We ran PBEsol on Ba2AgP (R3m) (remark: without LO-TO splitting) and found that its highest zone-center phonon is 201 cm-1.
When monoclinic NbAsP (C2/m) is calculated with r2SCAN (remark: without LO-TO splitting), the highest zone-center phonon is 374 cm-1.
We ran LDA on cubic Li-Ga compound Li3Ga (Fm-3m) (remark: without LO-TO splitting) and found that its highest zone-center phonon is 399 cm-1.
When tetragonal niobium titanium antimonide (NbTiSb) (P4/nmm) is calculated with PET-MAD-S 1.6 (machine-learned potential) (remark: without LO-TO splitting), the highest zone-center phonon is 325 cm-1.
We ran r2SCAN on orthorhombic Mo-Al compound MoAl2 (Cmmm) (at the lattice parameters of TaAl2) (remark: without LO-TO splitting) and found that its highest zone-center phonon is 362 cm-1.
When KTlS3 (Cmc21) (+1.12% shear strain between [001] and [010]) is calculated with r2SCAN (remark: without LO-TO splitting), the highest zone-center phonon is 460 cm-1.
When tetragonal lithium lanthanum aluminum oxide (Li2LaAlO4) (I-42m) ((110)-plane biaxial strain: +2.4%, cell clamped out of plane) is calculated with r2SCAN+D3(BJ) (remark: without LO-TO splitting), the highest zone-center phonon is 677 cm-1.
When orthorhombic ordered Al0.5In0.5Pt (Pmm2) is calculated with BEEF-vdW (remark: without LO-TO splitting), the highest zone-center phonon is 304 cm-1.